crystal  space group  functional  theoretical VBM–CBM gap [eV]
CoNi₂InSb  P-6m2  PBEsol  0.00